| Formula | Symmetry | Case | Theory | Remark | Result |
|---|---|---|---|---|---|
| tetragonal Bi2PbTe4 | I-4m2, no. 119 | - | LDA | - | atomic volume 34.4 Å^3/atom |
| trigonal ordered VS0.5Se1.5 | P3m1, no. 156 | biaxial ε∥ = -2%, (0001) plane | PBE | - | density of states within about 0.2 eV of the Fermi energy 0.475 states/eV per atom; DOS spin polarization near EF -10.52 %; largest local magnetic moment (spin contribution) 0.697 μB |
| trigonal Ca3SiS | P3m1, no. 156 | - | r2SCAN | - | unit-cell edge length a 4.631 Å; cell parameter along the c axis 7.658 Å; crystallographic density Dx 2.106 g/cc; mean nearest-neighbour distance 2.887 Å |
| triclinic Bi3PO7 | P-1, no. 2 | - | SevenNet-0+D3(BJ) (machine-learned potential) | - | lowest Γ-point phonon frequency excluding acoustic modes (imaginary reported as negative) -264.3 1/cm |
| BaCeNCl3 | Ima2 | - | PBE | doubtful | orientationally averaged effective hole mass (harmonic average) 2.813 m0 |
| wurtzite GaP | - | under +3.6% shear between [0001] and [11-20] | PBEsol | - | mean nearest-neighbour distance 2.344 Å; d_min(P–first shell) 2.344 Å; longest P bond length in the first coordination shell 2.363 Å |
| NiCo2B | Pnma | - | MACE-MPA-0 (machine-learned potential) | - | lowest Γ-point phonon frequency excluding acoustic modes (imaginary reported as negative) 118.5 1/cm |
| CdMnCl4 | - | sheet, -1% uniaxial strain in its plane, at right angles to a shortest lattice vector | PBE | - | largest local magnetic moment (spin contribution) 4.458 μB; total energy per atom referenced to zero strain 0.329 meV atom⁻¹; uniaxial membrane stress (negative in compression) -0.266 N/m |